Formula, Case, Theory, Remark, "Infrared intensity (per cell, field normal to the surface) [km/mol]"
hydroxylated (101) face of α-cristobalite SiO2 with 4.9 OH nm⁻² present as single silanols, "band of the rock of CH3 bonded to Si (mixed with the antisymmetric Si-C stretch of CH3 bonded to Si; the 2nd highest in wavenumber of 3 such; 2 modes per cell) at the reacting site before the step O-SiMe3* + Al2Me6 → O-Al2Me5* + SiMe4 (earlier: SiMe3(NMe2) binds at O-H and loses NMe2 as HNMe2), 1.6 nm² cell", PBEsol, not checked against measurements, 0.2
"Si (001) (2×1 phase, H-capped elsewhere)", "band of the Si-H stretch of SiH3 bonded to C (2 modes per cell) at the reacting site after the step Si2H6(g) → SiH3* + SiH3* (at the two atoms of one dimer (bare Si and bare C)), 2.4 nm² cell", rev-vdW-DF2, not checked against measurements; the product may have lower forms, 35
a-Si3N4 with 4.3 NH2 sites/nm² and 4.3 NH sites/nm², "band of the symmetric N-C stretch of CH3 bonded to N (mixed with the rock of CH3 bonded to N; the higher in wavenumber of 2 such; 2 modes per cell) at the reacting site after the step N-H* + Hf(NMe2)4 → N-Hf(NMe2)3* + HNMe2, 1.2 nm² cell", PBEsol, "not checked against measurements; one small patch, and a learned potential made the glass; the product may have lower forms", 46